Simulation summary

At the r2SCAN+rVV10 level, Ge1 K1 Se4 Y1 (space group P2_1, #4) shows a theoretical smallest direct gap of 2.06 eV.
At the r2SCAN meta-GGA level, NbCoIr2 (space group Amm2) shows a distance between nearest iridium atoms of 2.64 angstrom, a Co–Ir nearest-neighbor distance of 2.66 angstrom and a Nb–Ir nearest-neighbor distance of 2.68 angstrom.